Computed values

With LDA, we obtain for Bi1 Rb1 Zn1 in P4/nmm, no. 129 (remark: without LO-TO splitting) a maximum zone-center phonon frequency (no LO-TO splitting) of 168 cm-1.